Simulation summary

Crystal & Space group & System & Method & Remark & Result \\
\hline
WBaO$_3$ & Pm-3m, no. 221 & - & r2SCAN meta-GGA & - & volume per atom 13.3 Å³/atom \\
MoBaS$_4$ & I4$_1$/a, no. 88 & - & DFT (PBEsol) & - & lowest zone-center optical phonon frequency (negative if imaginary) -33.67 1/cm \\
WHfAg$_2$O$_6$ & Fm-3m, no. 225 & - & DFT-LDA & doubtful: it includes the strain energy of another functional's geometry & ΔH$_f$ -2.09 eV per atom \\
GaCu$_3$ & Fm-3m, no. 225 & - & DFT (PBEsol) & - & DOS near E$_F$ (about ±0.2 eV) 0.268 states/eV per atom; mean Fermi speed 11.77 10⁵ m/s \\
AgY$_2$Mg & Amm2, no. 38 & - & PET-OMat-S (machine-learned potential) & - & shear modulus (VRH average) 13.96 GPa; E$_{VRH}$ 38.00 GPa; total energy with respect to the P4/mmm structure 74.89 meV atom⁻¹; ν (Hill average) 0.361; polycrystalline longitudinal sound velocity 3.613 km/s; polycrystalline transverse sound velocity 1.684 km/s \\
Zn$_2$CoY$_3$ & P4/mmm, no. 123 & at 2 GPa & r2SCAN meta-GGA & - & volume per atom 21.1 Å³/atom \\
PdGeS2Se & C2/m & - & HSE06 hybrid DFT & - & calculated smallest direct gap 2.274 eV \\
ordered Cd$_{0.75}$Zn$_{0.25}$Se$_{0.5}$Te$_{0.5}$ & R3m, no. 160 & - & MN12-SX & - & calculated bandgap energy 1.08 eV \\
Na2BeGeSb2 & P3m1 & - & DFT-LDA & - & ΔH$_f$ -0.16 eV per atom \\
Bi$_2$SnAgTe$_4$ & P2/m, no. 10 & at 4 GPa & DFT (PBEsol) & - & DOS near E$_F$ (about ±0.2 eV) 0.510 states/eV per atom \\
CdAgPS$_4$ & I-4, no. 82 & - & HSE06 hybrid DFT & - & calculated smallest direct gap 3.678 eV; directional harmonic mean hole mass ⟨1/m$_h$*⟩⁻¹ 0.773 m0 \\
Cr$_2$BaO$_5$ & Pmmn, no. 59 & - & r2SCAN meta-GGA & doubtful & effective mass of electrons 5.39 m0 \\
CSe$_2$ & P4$_2$/mnm, no. 136 & - & HSE06+D3 & doubtful: it relaxed to a cell whose proportions differ from the given one's by over 8% & calculated smallest direct gap 3.263 eV; directional harmonic mean hole mass ⟨1/m$_h$*⟩⁻¹ 0.938 m0 \\
LuBaTe$_2$Br & P4/mmm, no. 123 & - & DD-PBE0 & - & calculated bandgap energy 1.44 eV \\
CrNb$_5$ & Cmmm, no. 65 & -1% biaxial strain in the (001) plane & r2SCAN meta-GGA & - & DOS near E$_F$ (about ±0.2 eV) 1.178 states/eV per atom; E(ε) − E(0) 3.043 meV atom⁻¹; mean biaxial stress (tension positive) -2.713 GPa \\
AlNi$_2$Ti & P4/mmm, no. 123 & - & r2SCAN meta-GGA & - & lowest zone-center optical phonon frequency (negative if imaginary) 148.9 1/cm \\
Ga$_6$NiSr & P4/mmm, no. 123 & - & r2SCAN meta-GGA & - & volume per atom 18.3 Å³/atom \\
Ag$_3$Sr$_2$BaO$_6$ & C2/m, no. 12 & - & rSCAN & - & DOS near E$_F$ (about ±0.4 eV) 0.155 states/eV per atom \\
HfZr2TaTe8 & C2/m & - & rev-vdW-DF2 & - & ΔH$_f$ -0.72 eV per atom \\
Nb$_2$CoO$_6$ & C2/m, no. 12 & - & DFT (PBEsol) & - & ΔH$_f$ -2.19 eV per atom \\
TaScBa$_2$O$_6$ & P4/mmm, no. 123 & -1% uniaxial strain along [001] & DFT-LDA & - & volume per atom 13.4 Å³/atom \\
Sn$_4$AgAuPd$_4$ & Pm, no. 6 & - & DFT (PBEsol) & - & lowest zone-center optical phonon frequency (negative if imaginary) 34.50 1/cm \\
Ni3Sn & P63/mmc & +2% uniaxial strain along [0001] & r2SCAN meta-GGA & - & average Poisson strain -0.528 % \\
Al$_2$RhRu$_2$Nb & P4mm, no. 99 & - & HSE06 hybrid DFT & - & calculated bandgap energy 0.00 eV \\